r2SCAN+D3(BJ) run on W2SSe3 (space group Pmc21), sheet, 2 layers (remark: doubtful) finished: conduction-band effective mass = 0.38 m₀